crystal  space group  theory  result
ZrV3C  Pnma, No. 62  r2SCAN  ρλ product along the least favorable axis 28.7 ×10⁻¹⁶ Ω m²
Ag5Au5Zn2  C2/m  r2SCAN  EFG Vzz (Zn) -2.01 ×10²¹ V/m²; (Vxx − Vyy)/Vzz at the Zn site 0.11; magnitude of e²qQ/h at the Zn site 5.93 MHz; highest Zn NQR frequency 1.77 MHz
Ca2Au3Zn6  P-62m, No. 189  r2SCAN  compression modulus 70 GPa
Pt5AlGe  P4/mmm, No. 123  r2SCAN  EFG Vzz (Al) -0.31 ×10²¹ V/m²; (Vxx − Vyy)/Vzz at the Al site 0.00; magnitude of e²qQ/h at the Al site 1.11 MHz; highest Al NQR frequency 0.333 MHz; EFG Vzz (Ge) 1.22 ×10²¹ V/m²; (Vxx − Vyy)/Vzz at the Ge site 0.00
ZrCu8In3  R3m, No. 160  r2SCAN  interband ε2 averaged over 800–2500 nm 65
Ti3IrCu2  Cmmm, No. 65  r2SCAN  plasma energy ħω_p 2.52 eV; RMS Fermi velocity 2.14 ×10⁵ m/s; product of electrical resistivity ρ and carrier mean free path λ 19.1 ×10⁻¹⁶ Ω m²; ωp,min 1.26 eV; maximum plasma frequency 3.35 eV; electrical resistivity times electron mean free path (ρ·λ) for transport along the best axis 12.0 ×10⁻¹⁶ Ω m²
Na3CuH4  Pmn21, No. 31  r2SCAN with spin–orbit coupling  valence-band spin splitting Δv 4 meV; spin-splitting parameter α of the valence band 0.05 eV Å; SOC-induced conduction-band spin splitting 5 meV
CrIrTe  Cmcm, No. 63  r2SCAN+rVV10  slope of ln(magnetic moment) vs. ln(volume) 0.39; bulk modulus (K) 38.6 GPa
Sc3Rh2Al9  Immm  r2SCAN  volume per atom 16.8 Å^3/atom
Cs3Sr2PbBr9  P-3m1, No. 164  r2SCAN+rVV10  me* (DOS) 0.76 mₑ; electron effective density of states (Nc) at room temperature 1.6e+19 cm^-3; energy separation to the next conduction band 0.18 eV; effective mass of holes 5.2 mₑ; hole DOS effective mass 7.6 mₑ; effective density of states for holes at room temperature 5.2e+20 cm^-3
ScRu5Al4  P4/mmm  r2SCAN  ρλ product along the least favorable axis 12.4 ×10⁻¹⁶ Ω m²
Np2Be4AlSi3  P-4m2, No. 115  r2SCAN  average volume of neptunium atoms by Bader partitioning 20.3 Å3; average volume of beryllium atoms by Bader partitioning 3.6 Å3; average volume of aluminum atoms by Bader partitioning 15.6 Å3; average volume of silicon atoms by Bader partitioning 25.4 Å3